First-principles data

Formula	Case	Functional	Result
AlN(10-10), with one NH2 on each top Al and one H on each top N	band of the symmetric N-H stretch of weakly hydrogen-bonded NH2 bonded to Al (4 modes per cell) at the reacting site before the step N-H* + Hf(NMe2)4 → N-Hf(NMe2)3* + HNMe2, 0.9 nm² cell	r²SCAN+rVV10	harmonic wave number of the lowest-energy mode in the band 3446 cm-1; ω_harm (highest mode of the band) 3457 cm-1
hydrogen adatom on the (100) face of TiN with both nitrogen and titanium in the terminating layer	-	rev-vdW-DF2	shortest H–Ti bond length between adsorbate and surface 1.77 angstrom